Computed values

PBE run on Rh2Pd2AuIn6 (P4/mmm) finished: enthalpy of formation = -0.34 eV/atom
PBE run on Rb3I2Cl3 (Cmcm) finished: enthalpy of formation = -1.46 eV/atom
PBE run on rock-salt yttrium monotelluride finished: enthalpy of formation = -1.32 eV/atom
r2SCAN run on CaFeNi2B2 (P6/mmm) finished: enthalpy of formation = -0.26 eV/atom
r2SCAN run on GdRh2Si (Cmcm) finished: enthalpy of formation = -1.06 eV/atom
r2SCAN run on LaPtAg (Pnma) finished: enthalpy of formation = -0.85 eV/atom
HSE06 run on KMn2P2 (I4/mmm) finished: enthalpy of formation = -0.56 eV/atom
HSE06 run on CsRbGeF6 (P312) finished: enthalpy of formation = -2.84 eV/atom
r2SCAN run on Pm2Bi4O9 (C2/m) finished: enthalpy of formation = -2.07 eV/atom
r2SCAN run on LaGd7Be4O16 (P1) finished: enthalpy of formation = -3.46 eV/atom
r2SCAN run on Ba2B6O11 (Pm) finished: enthalpy of formation = -2.79 eV/atom
r2SCAN run on CaMnPF (P4/nmm) finished: enthalpy of formation = -2.23 eV/atom
r2SCAN run on Sr3V2H2O5 (Immm) finished: enthalpy of formation = -2.41 eV/atom
r2SCAN run on double perovskite K2NaAlH6 finished: enthalpy of formation = -0.34 eV/atom
r2SCAN run on KInI2 (P4/mmm) finished: enthalpy of formation = -1.11 eV/atom
r2SCAN run on K2V2O5 (Fdd2) finished: enthalpy of formation = -2.39 eV/atom
r²SCAN+rVV10 run on K2CaBeF6 (Fm-3m) finished: enthalpy of formation = -3.50 eV/atom
r²SCAN+U run on ZrVO3(PO4) (R3m) finished: enthalpy of formation = -2.88 eV/atom
r2SCAN run on KFeO(SO4) (Cc) finished: enthalpy of formation = -1.72 eV/atom
r2SCAN run on Fe3Ir4Al (P-3m1) finished: enthalpy of formation = -0.41 eV/atom
PBE run on Na2HF (Pnma) finished: enthalpy of formation = -1.42 eV/atom
PBE run on Ca5Sn (I4/mcm) finished: enthalpy of formation = -0.20 eV/atom
PBE run on antimony trioxide (Pccn) finished: enthalpy of formation = -1.28 eV/atom; vs expt.: formation enthalpy -708.6 kJ/mol (valentinite, 298.15 K)
r2SCAN run on BaLa2S4 (Cc) finished: enthalpy of formation = -2.49 eV/atom
PBE run on Zr5GaSb2 (I4/mcm) finished: enthalpy of formation = -0.71 eV/atom
r²SCAN+U run on Mn5Ti7O16 (P-1) finished: enthalpy of formation = -2.79 eV/atom
PBE run on rhombohedral K2Sn2O3 finished: enthalpy of formation = -1.43 eV/atom
r2SCAN run on KPd2Ge2 (I4/mmm) finished: enthalpy of formation = -0.38 eV/atom
r2SCAN run on BaMnSbAs (Cmcm) finished: enthalpy of formation = -0.85 eV/atom
r²SCAN+rVV10 run on Na5AgSb2 (R-3m) finished: enthalpy of formation = -0.46 eV/atom
r2SCAN run on Ag3VO4 (P1), no spin finished: enthalpy of formation = -1.21 eV/atom
r²SCAN+rVV10 run on KNaSc2Te4 (R-3m) finished: enthalpy of formation = -1.45 eV/atom